With PBE+D3(BJ), we obtain for ReMoS₄ (space group #187) (at 2 GPa) a volume strain εV of -3.198 %.
With MACE-MPA-0 (machine-learned potential), we obtain for ordered Sn₀.₂Si₀.₈C (space group #119) (+1.5% biaxial strain in the (001) plane) a strain energy per atom of 4.744 meV atom⁻¹ and a half-trace of the in-plane stress tensor (compression negative) of 4.332 GPa.
With DFT (PBEsol), we obtain for B₃PAs₂ (space group #44) (+2.4% biaxial strain in the (100) plane, other dimensions held) a strain energy per atom of 17.45 meV atom⁻¹ and a half-trace of the in-plane stress tensor (compression negative) of 8.660 GPa.
With HSE06 hybrid DFT, we obtain for RuTiSr₂O₆ (space group #123) (at 4 GPa) (remark: doubtful) a maximum local spin moment of 1.121 μB.